First-principles data

r²SCAN+rVV10 gives monoclinic ordered Ga₀.₅Al₀.₅Sb (No. 8) (+1.6% uniaxial strain parallel to [001]) a calculated band gap of 0.7 eV.
GLLB-SC predicts that tetragonal ordered Mg₀.₅Zn₀.₅O (No. 115) (-1.2% equibiaxial strain in (001)) has a conduction-band effective mass of 0.35 m_0.
GW (G0W0@PBEsol) predicts that rhombohedral Al₂O₃ (No. 160) has a calculated direct band gap of 6.378 eV. Experimentally, Al2O3 (α, R-3c) has a band gap of 8.8 eV (300 K).
DFT (LDA) gives cubic CdPd₂ (No. 227) (remark: doubtful) a N(E) within ~0.2 eV of EF of 0.611 states/eV per atom.
MACE-MPA-0 (machine-learned potential) predicts that CO2 (R32) has an E_f of -1.0 eV per atom.
GFN1-xTB (tight binding) gives wurtzite InAs a bulk elastic modulus of 53 GPa. Measurements on InAs (zincblende, F-43m) find a bulk modulus of 60 GPa.
r²SCAN+D3(BJ) gives cubic Cd₂LiGe (No. 216) (at 3 gigapascals) a volume of 18 Å³/atom.
DFT-PBE predicts that tetragonal Ca₂HfRuO₆ (No. 123) (at the lattice parameters of Sr₂HfRuO₆) (remark: doubtful) has a N(E) within ~0.2 eV of EF of 0.248 states/eV per atom, a spin polarisation near the Fermi level of -67.62 % and a maximum spin magnetic moment on a single atom of 1.484 μB.